Computed values

compound & case & functional & remark & result \\
\hline
melt-quenched amorphous InGaZnO4 (quench rate 270 K/ps) & O atom (bonded to 2 Ga and 1 Zn; 3.02 Å from the defect) at interstitial H (charge -1; as H on metal; nearest metals Zn at 1.7 Å, In at 1.9 Å, Zn at 2.6 Å, Ga at 2.8 Å and Ga at 3.0 Å) & LAK on r2SCAN geometries & such values missed their lab check; a learned potential made the glass; usually not the lowest form at this charge & ¹⁷O NMR quadrupolar coupling parameter C_Q 4.79 MHz \\
amorphous oxide with a metal composition of In:Ga:Zn = 10:1:1 & O atom (bonded to 4 In; 2.85 Å from the defect) at an O vacancy holding one H (charge -1; as H on metal; the missing O was bonded to 4 In; nearest metals In at 2.2 Å, In at 2.2 Å, In at 2.2 Å, In at 2.3 Å and In at 3.6 Å) & r2SCAN & such values missed their lab check; a learned potential made the glass; it may ionize in a larger cell; metals trap two of the electrons, and in HSE06 such forms are almost never as stable as charge +1 & ¹⁷O NMR quadrupolar coupling parameter C_Q 2.37 MHz; quadrupolar asymmetry 0.62 \\